Within HSE06 with spin–orbit coupling, orthorhombic ZrScCuSe4 [No. 74] is found to have an intrinsic Seebeck coefficient at 300 K with DOS scattering of -386 μV/K, an intrinsic Seebeck coefficient at 600 K with DOS scattering of -221 μV/K and an intrinsic Seebeck coefficient at 900 K with DOS scattering of -150 μV/K.
Within DFT-r2SCAN, rhombohedral RbCdN3O6 [No. 146] (remark: without LO-TO splitting) is found to have a highest-frequency Γ mode without LO–TO splitting of 1382 cm⁻¹.